{"compound": "ZnGaInO4", "space_group": "P2/m", "system": "Hf–Hf defect pair (Hf_In–Hf_In), Ga and Zn ordered in rows, charge +2, on the In site with 6 O at 2.17 to 2.23 Å, atom: O with 2 Ga at 1.86 to 2.05 Å and 2 Zn at 2.04 Å, 5.0 Å from the defect", "method": "r2SCAN ΔSCF", "remark": "such values missed their lab check", "oxygen 1s core-electron binding energy minus its value at the same site in the defect-free lattice [eV]": 0.93, "O 1s XPS chemical shift vs. the mean of all oxygen sites in the defect-free crystal [eV]": 1.00, "initial-state component of the oxygen 1s XPS chemical shift, referenced to the same crystallographic site in the defect-free host [eV]": 0.96, "screening contribution to the O 1s binding-energy shift with respect to the corresponding site in the pristine crystal [eV]": -0.03}